Calculated properties

1. a single Al adatom on Cu(110) under 3% of biaxial compression: transition-state theory on r2SCAN+rVV10 (remark: not checked against measurements; the adatom is metastable, as it's lower once it enters or rearranges the surface; the prefactor is assumed, and may be tenfold off; only a scale, as the barrier is under 3 kT) jump rate per path along the easiest diffusion direction at 400 °C 5.9e+11 s⁻¹
2. isolated Pt adatom on W(211): transition-state theory on PBEsol (remark: the same calculation in r2SCAN+rVV10 missed its lab check on barriers) jump rate per path along the easiest diffusion direction at 25 °C 25000 s⁻¹, jump rate per path along the easiest diffusion direction at 100 °C 870000 s⁻¹, jump rate per path along the easiest diffusion direction at 250 °C 5e+07 s⁻¹, jump rate per path along the easiest diffusion direction at 400 °C 4.7e+08 s⁻¹
3. isolated Au adatom on Re(0001): transition-state theory on r2SCAN+rVV10 (remark: this method missed its lab check on barriers) jump rate per path along the easiest diffusion direction at 25 °C 1.7e+08 s⁻¹, jump rate per path along the easiest diffusion direction at 100 °C 1.1e+09 s⁻¹, jump rate per path along the easiest diffusion direction at 250 °C 8.4e+09 s⁻¹, jump rate per path along the easiest diffusion direction at 400 °C 2.6e+10 s⁻¹
4. a single In adatom on Al(100): transition-state theory on r2SCAN+rVV10 (remark: this method missed its lab check on barriers) jump rate per path along the easiest diffusion direction at 25 °C 1.3e+07 s⁻¹, jump rate per path along the easiest diffusion direction at 100 °C 1.4e+08 s⁻¹, jump rate per path along the easiest diffusion direction at 250 °C 2.1e+09 s⁻¹, jump rate per path along the easiest diffusion direction at 400 °C 9.5e+09 s⁻¹
5. single Sn adatom on 4H-SiC(0001), with one H on each top Si atom: transition-state theory on HSE06//r2SCAN+rVV10 with r2SCAN+rVV10's prefactor (remark: the same calculation in r2SCAN+rVV10 missed its lab check on barriers; only a scale, as the barrier is under 3 kT) jump rate per path along the easiest diffusion direction at 250 °C 3.6e+10 s⁻¹, jump rate per path along the easiest diffusion direction at 400 °C 6.6e+10 s⁻¹
6. single Ag adatom on bare rutile TiO2(110): transition-state theory on r2SCAN+rVV10 (remark: this method missed its lab check on barriers; the search for paths was incomplete; may depend on the cell and k-mesh; depends on the slab's thickness; only a scale, as the barrier is under 3 kT) jump rate per path along the easiest diffusion direction at 25 °C 3.7e+11 s⁻¹, jump rate per path along the easiest diffusion direction at 100 °C 4.5e+11 s⁻¹, jump rate per path along the easiest diffusion direction at 250 °C 5.6e+11 s⁻¹, jump rate per path along the easiest diffusion direction at 400 °C 6.3e+11 s⁻¹
7. a single Pb adatom on monolayer h-BN: transition-state theory on rev-vdW-DF2 with r2SCAN+rVV10's prefactor (remark: the same calculation in r2SCAN+rVV10 missed its lab check on barriers; the search for paths was incomplete; a saddle lies slightly off the traced path) jump rate per path along the easiest diffusion direction at 25 °C 2.7e+09 s⁻¹, jump rate per path along the easiest diffusion direction at 100 °C 9.9e+09 s⁻¹, jump rate per path along the easiest diffusion direction at 250 °C 4.3e+10 s⁻¹
8. isolated Ge adatom on Pd(111): transition-state theory on r2SCAN+rVV10 with PBEsol's prefactor (remark: this method missed its lab check on barriers; the slab's magnetism may be an artefact) jump rate per path along the easiest diffusion direction at 25 °C 4.8e+08 s⁻¹, jump rate per path along the easiest diffusion direction at 100 °C 2.8e+09 s⁻¹, jump rate per path along the easiest diffusion direction at 250 °C 2e+10 s⁻¹, jump rate per path along the easiest diffusion direction at 400 °C 6e+10 s⁻¹
9. isolated Mn adatom on Fe(100): transition-state theory on r2SCAN+rVV10 with RPBE's prefactor (remark: this method missed its lab check on barriers; functionals disagree on its spin) jump rate per path along the easiest diffusion direction at 25 °C 260000 s⁻¹, jump rate per path along the easiest diffusion direction at 100 °C 6.3e+06 s⁻¹, jump rate per path along the easiest diffusion direction at 250 °C 2.4e+08 s⁻¹, jump rate per path along the easiest diffusion direction at 400 °C 1.8e+09 s⁻¹
10. one Pd atom on an otherwise adsorbate-free monoclinic ZrO2(-111) slab: transition-state theory on r2SCAN+rVV10 (remark: this method missed its lab check on barriers) jump rate per path along the easiest diffusion direction at 25 °C 4300 s⁻¹, jump rate per path along the easiest diffusion direction at 100 °C 270000 s⁻¹, jump rate per path along the easiest diffusion direction at 250 °C 2.9e+07 s⁻¹, jump rate per path along the easiest diffusion direction at 400 °C 4e+08 s⁻¹
11. single Ta atom adsorbed on the Au(111) surface at a biaxial tensile strain of 1.5%: transition-state theory on RPBE (remark: not checked against measurements; the adatom is metastable, as it's lower once it enters or rearranges the surface; the prefactor is assumed, and may be tenfold off) jump rate per path along the easiest diffusion direction at 25 °C 1e+11 s⁻¹, jump rate per path along the easiest diffusion direction at 100 °C 2.9e+11 s⁻¹
12. single Ag atom adsorbed on clean MgO(100): transition-state theory on HSE06//r2SCAN+rVV10 with r2SCAN+rVV10's prefactor (remark: the same calculation in r2SCAN+rVV10 missed its lab check on barriers) jump rate per path along the easiest diffusion direction at 25 °C 2.9e+09 s⁻¹, jump rate per path along the easiest diffusion direction at 100 °C 8.4e+09 s⁻¹, jump rate per path along the easiest diffusion direction at 250 °C 2.9e+10 s⁻¹
13. a single Cu adatom on Pt(111) under 3% of biaxial compression: transition-state theory on RPBE with r2SCAN+rVV10's prefactor (remark: not checked against measurements; only a scale, as the barrier is under 3 kT) jump rate per path along the easiest diffusion direction at 400 °C 2.2e+11 s⁻¹
14. a single O adatom on bare TaC(100): transition-state theory on r2SCAN+rVV10 (remark: this method missed its lab check on barriers) jump rate per path along the easiest diffusion direction at 25 °C 4.3e-10 s⁻¹, jump rate per path along the easiest diffusion direction at 100 °C 1.2e-05 s⁻¹, jump rate per path along the easiest diffusion direction at 250 °C 1.3 s⁻¹, jump rate per path along the easiest diffusion direction at 400 °C 840 s⁻¹
15. a single S adatom on Ir(111): transition-state theory on PBEsol with r2SCAN+rVV10's prefactor (remark: the same calculation in r2SCAN+rVV10 missed its lab check on barriers) jump rate per path along the easiest diffusion direction at 25 °C 19 s⁻¹, jump rate per path along the easiest diffusion direction at 100 °C 4000 s⁻¹, jump rate per path along the easiest diffusion direction at 250 °C 1.8e+06 s⁻¹, jump rate per path along the easiest diffusion direction at 400 °C 5.3e+07 s⁻¹
16. isolated Mn adatom on graphene under 3% biaxial tensile strain: transition-state theory on PBEsol with r2SCAN+rVV10's prefactor (remark: the same calculation in r2SCAN+rVV10 missed its lab check on barriers; a closer site of lower spin may have been missed; only a scale, as the barrier is under 3 kT) jump rate per path along the easiest diffusion direction at 250 °C 1.9e+11 s⁻¹, jump rate per path along the easiest diffusion direction at 400 °C 3.5e+11 s⁻¹